At the DFT-PBE level, SnSi$_{2}$Ge$_{3}$ (I$\bar{4}$m2, tetragonal) (+3% isotropic strain within the (001) plane) shows a mean in-plane stress, positive in tension of 3.035 GPa.
According to DFT-PBEsol, NaSbO$_{2}$ (P4mm, tetragonal) (+2% isotropic strain within the (110) plane) (remark: doubtful) has a mean in-plane stress, positive in tension of 2.337 GPa.
At the DFT-PBE level, alpha-Si$_{3}$N$_{4}$ (P31c, trigonal) (+1% isotropic strain within the (0001) plane) shows a mean in-plane stress, positive in tension of 4.639 GPa.
According to DFT-PBE, Cs$_{2}$Sn$_{2}$Br$_{3}$I$_{3}$ (Pmmm, orthorhombic) (-0.75% isotropic strain within the (001) plane) has a mean in-plane stress, positive in tension of -0.353 GPa.
At the rigid-ion Morse (force field) level, GeSiO$_{4}$ (I$\bar{4}$, tetragonal) (-3% isotropic strain within the (001) plane) shows a mean in-plane stress, positive in tension of -1.853 GPa.
At the DFT (LDA) level, Ge$_{2}$SbGaTe$_{5}$ (P3m1, trigonal) (-1.5% isotropic strain within the (0001) plane) shows a mean in-plane stress, positive in tension of -1.223 GPa.
At the DFT-PBEsol level, ReMoO$_{6}$ (P6/mmm, hexagonal) (+1% isotropic strain within the (10$\bar{1}$0) plane) shows a mean in-plane stress, positive in tension of 4.575 GPa.
According to DFT-PBE, In$_{6}$AlSb$_{7}$ (R3, rhombohedral) (-3.6% isotropic strain within the (0001) plane) has a mean in-plane stress, positive in tension of -3.356 GPa.
At the DFT-PBEsol level, 4H-BaRuO3 (P63/mmc) (+3% biaxial strain in the (0001) plane, other dimensions held) shows a mean in-plane stress, positive in tension of 7.776 GPa.
At the SCAN level, Ge15Si (P3m1) (+2.4% biaxial strain in the (0001) plane) shows a mean in-plane stress, positive in tension of 3.823 GPa.
At the DFT-PBE level, AgCuNiSn (F$\bar{4}$3m, cubic) ((001) plane strained biaxially by +1.5%, remaining dimensions unchanged) (remark: doubtful) shows a mean in-plane stress, positive in tension of 3.363 GPa.
At the DFT-PBE level, tetragonal BaTiO$_{3}$ ((001) plane strained biaxially by +2%, remaining dimensions unchanged) shows a mean in-plane stress, positive in tension of 6.444 GPa.
At the PET-OMAD-S (machine-learned potential) level, Nb2CN (P3m1) (-1.5% biaxial strain in the (0001) plane) (remark: doubtful: it relaxed to a cell whose proportions differ from the given one's by over 8%) shows a mean in-plane stress, positive in tension of -3.558 GPa.
According to DFT-PBEsol, PdAu$_{4}$ (C2/m, monoclinic) (-3% isotropic strain within the (010) plane) has a mean in-plane stress, positive in tension of -3.900 GPa.
According to DFT-PBEsol, CoAgCu (P3m1) (-1.5% biaxial strain in the (0001) plane) (remark: doubtful) has a mean in-plane stress, positive in tension of -5.689 GPa.
According to DFT-PBE, calcite-type ZnCO$_{3}$ ((10$\bar{1}$0) plane strained biaxially by -3%, remaining dimensions unchanged) (remark: doubtful) has a mean in-plane stress, positive in tension of -8.909 GPa.
According to DFT-r2SCAN, V2GeO4F2 (Pnma) (-1% biaxial strain in the (100) plane) (remark: doubtful: the run may have ended in a false, metastable or unconverged electronic or spin state) has a mean in-plane stress, positive in tension of -0.404 GPa.
At the DFT-PBE level, Li$_{2}$GeTeO$_{6}$ (R3, rhombohedral) (-1.5% isotropic strain within the (11$\bar{2}$0) plane) shows a mean in-plane stress, positive in tension of -5.120 GPa.
According to DFT-PBEsol, Ge4ScBi3Te10 (Pm) (+0.75% biaxial strain in the (001) plane) has a mean in-plane stress, positive in tension of 0.772 GPa.
According to DFT-PBEsol, Nb$_{6}$BiSb (Pm$\bar{3}$, cubic) ((001) plane strained biaxially by -1.5%, remaining dimensions unchanged) has a mean in-plane stress, positive in tension of -7.118 GPa.
At the AM05 level, TaSbO$_{5}$ (P2/m, monoclinic) (+2.4% isotropic strain within the (001) plane) shows a mean in-plane stress, positive in tension of 6.465 GPa.
At the DFT (LDA) level, MgZn2O3 (Cm) (+1.5% biaxial strain in the (001) plane, other dimensions held) shows a mean in-plane stress, positive in tension of 4.794 GPa.
At the DFT-PBE level, Sr$_{3}$Ti$_{2}$SnO$_{9}$ (P4/mmm, tetragonal) (+4.5% isotropic strain within the (001) plane) shows a mean in-plane stress, positive in tension of 11.88 GPa.
At the DFT-PBEsol level, cubic perovskite SrNbO$_{3}$ (Pm$\bar{3}$m, cubic) (+1.2% isotropic strain within the (001) plane) shows a mean in-plane stress, positive in tension of 4.446 GPa.
At the DFT-PBEsol level, LaScIn$_{6}$ (P4/mmm, tetragonal) (+1.2% isotropic strain within the (001) plane) shows a mean in-plane stress, positive in tension of 1.357 GPa.
According to DFT-r2SCAN, Hf3Nb2O10 (I4/mmm) (+2.4% biaxial strain in the (001) plane, other dimensions held) has a mean in-plane stress, positive in tension of 15.38 GPa.
At the rVV10 level, Pt$_{3}$S$_{4}$Se$_{2}$ (P$\bar{3}$m1, trigonal) ((0001) plane strained biaxially by +3%, remaining dimensions unchanged) shows a mean in-plane stress, positive in tension of 6.091 GPa.
At the DFT-PBE level, NaCaAsO$_{4}$ (Pnma, orthorhombic) ((001) plane strained biaxially by +4.5%, remaining dimensions unchanged) shows a mean in-plane stress, positive in tension of 5.216 GPa.
At the DFT-PBEsol level, CoNiB$_{2}$ (Amm2, orthorhombic) ((001) plane strained biaxially by +3%, remaining dimensions unchanged) (remark: doubtful) shows a mean in-plane stress, positive in tension of 17.11 GPa.
At the DFT (LDA) level, Ge$_{2}$Sb$_{2}$Se$_{2}$Te$_{3}$ (Cm, monoclinic) (+4.5% isotropic strain within the (001) plane) shows a mean in-plane stress, positive in tension of 3.884 GPa.
According to DFT-PBE, HfZrO$_{4}$ (P2$_{1}$/m, monoclinic) ((010) plane strained biaxially by +2.4%, remaining dimensions unchanged) has a mean in-plane stress, positive in tension of 7.292 GPa.
At the DFT-PBEsol level, Ge2HfN4 (Pm) (+1.5% biaxial strain in the (010) plane) shows a mean in-plane stress, positive in tension of 4.631 GPa.